Calculated properties

According to r²SCAN+SOC, neutral v$_{\mathrm{C}}$ (site 1 of 3) in Zr$_{8}$C$_{4}$O$_{3}$ [C2/m, no. 12] (30-atom host supercell) has a density of states within about 0.4 eV of the Fermi energy of 0.417 states/eV per atom.
At the GGA-PBEsol level, Pd$_{\mathrm{Si}}$ in orthorhombic platinum silicide (1/16 substitution) shows a density of states within about 0.4 eV of the Fermi energy of 0.220 states/eV per atom.
At the GGA-PBEsol level, neutral N$_{\mathrm{i}}$ in MgAg$_{6}$Al [P-6m2, no. 187] (24-atom host supercell) shows a density of states within about 0.4 eV of the Fermi energy of 0.273 states/eV per atom.
At the GGA-PBEsol level, Ge substituting for Ti in Ti3AlC [Pm-3m] (1 in 24) shows a density of states within about 0.4 eV of the Fermi energy of 0.683 states/eV per atom.